Computed values

At the HSE06 on r²SCAN geometries level, a Ga atom (neighbours O at 1.79, 1.81, 1.86 and 1.92 Å; nearest metal Zn at 2.86 Å; 4.04 Å from the defect) at an O vacancy (charge +1; the missing O was bonded to 1 Ga and 3 Zn; nearest metals Ga at 1.8 Å, Zn at 1.9 Å, Zn at 2.1 Å, Zn at 2.6 Å and Zn at 3.3 Å) in amorphous indium gallium zinc oxide with an atomic ratio of In:Ga:Zn = 1:3:6 (remark: a learned potential made the glass; this form is never the stable one in HSE06) shows a site-projected s spin magnetisation (PAW sphere) of 0.001 electrons, a p-projected spin density integrated over the atomic PAW sphere of 0.001 electrons and a d-orbital spin population in the atom's PAW sphere of 0.001 electrons. According to r²SCAN-D4//ωB97X-D3(BJ), the gas-phase electron-impact dissociative ionization InCl2(NiPr2) + e⁻ → NiPr2⁺ (rearranged) + InCl2 + 2e⁻ (remark: not checked against measurements) has a thermodynamic threshold energy at 0 K of 7.40 eV. At the r²SCAN level, zinc blende Ga0.75Sc0.25N with B on 16.7% of the cation sites (stress-free, one quasi-random Ga28Sc12B8N48 cell) (remark: not checked against measurements) shows a cell parameter a of 4.479 angstrom. At the rev-vdW-DF2//r²SCAN+rVV10 level, the reaction Ru(EtCp)2 → C14H17Ru* + H* (by C-H scission; Ru(EtCp)2 = bis(ethylcyclopentadienyl)ruthenium) at a full inhibitor layer of acetylacetone (enol) (bound by Hacac → C5H7O2* + ½ H2; 2.7 per nm²), less one molecule per cell, on bare W(110) (1.48 nm² cell) (remark: not checked against measurements; a spectator ligand has slipped on or left its metal) shows a transition-state energy relative to the separated reactants of -0.70 eV, a transition-state energy relative to the adsorbed state of 0.53 eV, a TS energy on the inhibited surface relative to that on the uninhibited surface, each at its best site of 2.76 eV and a reaction energy from the separated reactants to the adsorbed products of -1.56 eV.